Calculated properties

ScFeBi₂O₆ [P2₁] was studied in r2SCAN+U, an upper bound, where its barrier height ΔE for switching the polarization from +P to −P equals 13.2 meV atom⁻¹.